compound, space group, system, theory, remark, result
(100) tetragonal B₂PbSe₄ surface, I422, film 11.1 angstroms in thickness, HSE, -, computed band gap E_g 2.23 eV
Fe₂MnNi₂Pd, -, "film with its surfaces parallel to the (110) planes, thickness t ≈ 7 Å (ordered-cell indices), Pt substitution at the outermost Mn sites", HSEsol, -, net magnetization 1.77 Bohr magnetons per atom
ScFe4Si2, P42/mnm, "(001) surface, 5.6 Å film", HISS, doubtful: it includes the strain energy of another functional's geometry, surface energy σ 1.49 J/m2
La2Zn4SnGe3, C222, "Al substituting for Ge (4-fold site), 1 in 9", optB88-vdW, doubtful: it includes the strain energy of another functional's geometry, substitutional energy -0.39 eV
monoclinic C₃N₄Ti₈, C2/m, "neutral N vacancy (site 2 of 3), 30 atoms/cell", OFR2, -, average DOS within approximately ±0.4 eV of the Fermi level 0.496 states/eV per atom
rhombohedral GeO₃Sn, R3̄, "2D sheet, 1-layer-thick film", HISS, -, effective mass of electrons 0.85 mₑ
monoclinic In₅S₂SeTe₂, C2/m, "neutral Se antisite on the Te site, 30-site supercell, all Δμ = 0 relative to the elemental phases", HSE, doubtful: it includes the strain energy of another functional's geometry, defect formation enthalpy ΔH_f -0.42 eV
monoclinic Hf₃S₄Se₆Ti₂, Cm, "2D sheet, 1-layer-thick film", HSE06+D3(BJ), -, computed smallest valence-to-conduction band gap at the same k-point 0.903 eV